{"formula": "K2CAsPO7", "sg": "P21/m", "xc": "HSE06", "calculated min. direct gap [eV]": 5.81, "calculated band gap with SOC [eV]": 5.77}